Calculated properties

## TS2 for cleavage of the Ge–O bond of the GeO2 model cluster Ge(OGeH3)2(OH)-OGeH3 by H3PO4 in water, 3 further explicit waters, etchant at 1 mol/L, associative path; at this point: 2 H transfers
B3LYP-D4/C-PCM results
distance between the central Ge and the leaving O: 1.874 Å
abs(ν_imag): 614 1/cm

## fourth intermediate in the aqueous cleavage of the Ge-O bond of Ge(OH)3-OSiH3 (a cluster model of SiGe's oxide) by oxalic acid, 3 further explicit waters, etchant at 1 mol/L, associative path; at this point: adduct
B3LYP-D4/C-PCM results
distance between the central Ge and the leaving O: 1.812 Å